Simulation summary

KBaP (F$\bar{4}$3m) / PBEsol / formation energy per atom -0.70 eV atom⁻¹
CdBi$_2$S$_4$ (R$\bar{3}$m) / vdW-DF-cx (remark: doubtful: it includes the strain energy of another functional's geometry) / formation energy per atom -0.53 eV atom⁻¹
kesterite Cu2ZnSnSe4 (I-4) / PET-OMat-S (machine-learned potential) / formation energy per atom -0.39 eV atom⁻¹ [observed: formation enthalpy = -391.91 kJ/mol (298 K, calorimetry from elements)]
AuS$_2$Br (C222$_1$) / rev-vdW-DF2 / formation energy per atom -0.20 eV atom⁻¹
Sr2LuIn3O8 (R-3m) / r²SCAN / formation energy per atom -2.52 eV atom⁻¹
InAl$_2$C (R$\bar{3}$m) / vdW-DF3-opt2 (remark: doubtful: it includes the strain energy of another functional's geometry) / formation energy per atom -0.01 eV atom⁻¹
C$_{10}$H$_8$Cl$_2$AgI$_2$N$_2$ (P$\bar{1}$) / rVV10 / formation energy per atom -0.12 eV atom⁻¹
Pb$_2$IrBiO$_6$ (R$\bar{3}$) / HSE06 (remark: doubtful: a missing or small moment may come from starting with too little spin, or none) / formation energy per atom -0.80 eV atom⁻¹